Calculated properties

When a (010) slab of ScPt2Si in Cmcm, no. 63 (4.9-Å-thick slab) is calculated with r²SCAN, the γ_surf is 1.91 J m⁻². When Nb5Mo4Co in P4/mmm, no. 123 is calculated with HSE (remark: doubtful: it includes the strain energy of another functional's geometry), the formation energy from the elements is -0.03 eV atom⁻¹. We ran GGA-PBEsol on K2PuCl6 in C2/m, no. 12 and found that its theoretical E_gap is 0.38 eV. When a (110) slab of FePt2 in I4/mmm, no. 139 (9.6-Å-thick slab) is calculated with HSE, the theoretical E_gap is 0.00 eV. We ran optPBE-vdW on Sc8Pt4Cu2ZnCd in P2/m and found that its density of states within about 0.4 eV of the Fermi energy is 0.683 states/eV per atom. We ran HSE on a S(B) center (9-fold site) in Fe3B4 in Immm, no. 71 (on 1 of 20 sublattice sites) (remark: doubtful) and found that its ΔE_sub is 2.28 eV. When a neutral Va(As) center (site 3 of 4) in In7P2As4Sb in P1, no. 1 (42-atom supercell, referenced to the pure elements) is calculated with AM05 (remark: doubtful: it includes the strain energy of another functional's geometry), the defect formation energy is 2.44 eV. When the (10-11) surface of RuPt in R-3m (7.0 Å film) is calculated with HSE, the theoretical E_gap is 0.00 eV. We ran r²SCAN on a Pt(Ru) center in BaRuIn3 in R-3m, no. 166 (on 1 of 7 sublattice sites) and found that its density of states within about 0.4 eV of the Fermi energy is 0.507 states/eV per atom. When ordered Mg0.5Zn0.5Pb3S4 in P-1, no. 2 is calculated with SOGGA (remark: doubtful: it includes the strain energy of another functional's geometry), the formation energy from the elements is -0.59 eV atom⁻¹. When a neutral Va(Sc) center (next to 1 Ni, 6 Sc and 7 Zn) in Sc6NiZn5 in Cmmm, no. 65 (36-atom supercell, referenced to the pure elements) is calculated with vdW-DF (remark: doubtful: it includes the strain energy of another functional's geometry), the defect formation energy is 1.64 eV. When a (100) slab of Cs2AuBr7 in I4/mmm, no. 139 (15.9-Å-thick slab) is calculated with HSE, the theoretical E_gap is 2.15 eV. When a neutral Pd-on-Te antisite (4-fold site) in Pd3Te8 in R-3 (33-atom cell) is calculated with r2SCAN+SOC, the density of states within about 0.4 eV of the Fermi energy is 0.533 states/eV per atom. When a (110) slab of TiRuFeGe in F-43m, no. 216 (6.2-Å-thick slab) is calculated with r²SCAN (remark: doubtful), the largest local magnetic moment (spin contribution) is 2.476 μ_B. When a sheet of RhSeI in P21/m (1 layer) is calculated with r2SCAN+D3(BJ), the cleavage energy is 0.28 J m⁻². When Sc3TiNiPd3 in C2/c is calculated with GGA-PBEsol, the D_calc is 7.080 g cm⁻³, the average nearest-neighbour interatomic distance is 2.697 Å, the lattice parameter a is 6.483 Å, the unit cell dimension b is 12.76 Å, the c lattice constant is 6.362 Å and the lattice angle β of the conventional cell is 90.74 degrees. We ran MACE-MPA-0 (machine-learned potential) on Gd3YCu2O8 in Amm2, no. 38 (remark: doubtful: the cell and its end members may not have kept one structure) and found that its enthalpy of mixing ΔH_mix from the I4/mmm end members Gd2CuO4 and Y2CuO4 is -0.660 meV/atom. When a neutral S(i) center in ordered Cd0.5Hg0.25Zn0.25S in I-4, no. 82 (32-atom supercell, referenced to the pure elements) is calculated with r2SCAN+D4, the defect formation energy is 1.49 eV. We ran GGA-PBEsol on Mg2GaSbN4 in Pmc21, no. 26 and found that its electron effective mass m* is 0.14 m_e. We ran HSE on Mg8Pd2Sn3 in Cmmm and found that its density of states within about 0.4 eV of the Fermi energy is 0.266 states/eV per atom. When a (001) film of InSn2 (slab thickness of about 7 Å) is calculated with sX-LDA, the theoretical E_gap is 0.00 eV. We ran HSE on a neutral Al vacancy in RuPtAl2 in P4/mmm (32-atom cell) and found that its density of states within about 0.4 eV of the Fermi energy is 0.139 states/eV per atom. When Ag2CdSiSe2Te2 in Fmm2, no. 42 is calculated with HSE, the theoretical largest gap near E_F is 0.896 eV and the theoretical energy gap between occupied and unoccupied states is 0.896 eV. When a neutral C(i) center in TiHf4NbC6 in P3m1, no. 156 (48-atom supercell, referenced to the pure elements) is calculated with r2SCAN+SOC (remark: doubtful: it includes the strain energy of another functional's geometry), the defect formation energy is 3.15 eV.